With r2SCAN meta-GGA, we obtain for Cl3CsTl (space group Fm-3m, #225) (-1% uniaxial strain along [110]) an energy relative to the unstrained cell of 0.169 meV/atom and a uniaxial stress, positive in tension of -0.123 GPa.
With r2SCAN meta-GGA, we obtain for As2Mg4O9 (space group P-3c1, #165) (-3.6% biaxial strain in the (0001) plane) (remark: doubtful: it includes the strain energy of another functional's geometry) an energy relative to the unstrained cell of 10.10 meV/atom.
With PET-OMat-S (machine-learned potential), we obtain for a sheet of AsI3 (+0.5% biaxial strain in its plane) an energy relative to the unstrained cell of 0.202 meV/atom and a mean in-plane stress, positive in tension of 0.111 N/m.
Calculations on O3SrTi (space group P6_3/mmc, #194) (+2.4% biaxial strain in the (0001) plane) with rigid-ion Morse (force field) yield an energy relative to the unstrained cell of 13.40 meV/atom and a mean in-plane stress, positive in tension of 6.838 GPa.